{"formula": "amorphous InGaZnO4", "case": "Ga atom (neighbours O at 1.82, 1.90, 1.93 and 2.16 Å; H at 1.79 Å; nearest metal Zn at 2.99 Å; 1.79 Å from the defect) at an O vacancy holding one H (charge +1; as H on metal; the missing O was bonded to 1 In, 2 Ga and 1 Zn; nearest metals Ga at 1.9 Å, Zn at 2.1 Å, In at 2.3 Å, Ga at 2.5 Å and Ga at 2.9 Å)", "xc": "HSE06 ΔSCF on r²SCAN geometries", "remark": "not checked against measurements; a learned potential made the glass; without the cell's charged background, about 0.2 eV higher per unit of positive charge", "Ga 2p XPS binding energy shift vs. the mean over Ga atoms in the defect-free film [eV]": 0.23}